{"compound": "amorphous InGaZnO4 of low density (5.53 g/cm³)", "system": "H atom (of a hydroxyl; nearest O at 0.971 and 2.37 Å; its O has Zn at 2.19 Å (which has 4 O), In at 2.20 Å (5 O), In at 2.28 Å (6 O)) at an O vacancy holding two H (charge +2; as one H on metal and a hydroxyl; the missing O was bonded to 1 In and 2 Ga; nearest metals Ga at 1.7 Å, In at 2.2 Å, Ga at 2.5 Å, Zn at 3.0 Å and Ga at 3.5 Å)", "method": "LAK on r2SCAN geometries", "remark": "such values missed their lab check, which had only other elements; a learned potential made the glass", "C_Q(²H) [MHz]": 0.287, "η (EFG)": 0.04}
{"compound": "amorphous In-Ga-O with In:Ga = 1:1", "system": "H atom (neighbours Ga at 1.54 Å (which has 3 O); nearest O at 2.66 and 2.68 Å) at an O vacancy holding one H (charge -1; as H on metal; the missing O was bonded to 2 In and 1 Ga; nearest metals In at 1.8 Å, In at 2.1 Å, Ga at 2.1 Å, In at 3.7 Å and Ga at 3.7 Å)", "method": "LAK on r2SCAN geometries", "remark": "such values missed their lab check, which had only other elements; a learned potential made the glass; metals trap two of the electrons, and in HSE06 such forms are almost never as stable as charge +1", "C_Q(²H) [MHz]": 0.086, "η (EFG)": 0.08}
{"compound": "In2O3 with an amorphous structure", "system": "H atom (neighbours In at 1.86 Å (which has 5 O), In at 2.34 Å (5 O); nearest O at 2.67 and 2.82 Å) at an O vacancy holding one H (charge +1; as H on metal; the missing O was bonded to 3 In; nearest metals In at 2.3 Å, In at 2.7 Å, In at 2.8 Å, In at 2.8 Å and In at 3.6 Å)", "method": "LAK on r2SCAN geometries", "remark": "such values missed their lab check, which had only other elements; a learned potential made the glass", "C_Q(²H) [MHz]": 0.038, "η (EFG)": 0.37}
{"compound": "amorphous indium gallium zinc oxide with an atomic ratio of In:Ga:Zn = 2:1:1", "system": "H atom (of a hydroxyl; nearest O at 0.976 and 1.97 Å; its O has Zn at 2.05 Å (which has 5 O), Zn at 2.11 Å (5 O), In at 2.23 Å (5 O)) at interstitial H (charge -1; as a hydroxyl; nearest metals Zn at 2.5 Å, Zn at 2.6 Å, Ga at 2.7 Å, In at 2.8 Å and Ga at 3.0 Å)", "method": "LAK on r2SCAN geometries", "remark": "such values missed their lab check, which had only other elements; a learned potential made the glass; the structure isn't a minimum in HSE06; metals trap two of the electrons, and in HSE06 such forms are almost never as stable as charge +1; includes a lasting rearrangement of the glass", "C_Q(²H) [MHz]": 0.260, "η (EFG)": 0.01}
{"compound": "amorphous Ga-Zn-O with Ga:Zn = 5:1", "system": "H atom (of a hydroxyl; nearest O at 0.969 and 2.11 Å; its O has Zn at 1.98 Å (which has 5 O), Ga at 2.11 Å (5 O), Ga at 2.18 Å (5 O)) at interstitial H (charge +1; as a hydroxyl; nearest metals Ga at 2.4 Å, Zn at 2.4 Å, Ga at 2.6 Å, Ga at 3.1 Å and Ga at 3.2 Å)", "method": "LAK on r2SCAN geometries", "remark": "such values missed their lab check, which had only other elements; a learned potential made the glass", "C_Q(²H) [MHz]": 0.287, "η (EFG)": 0.04}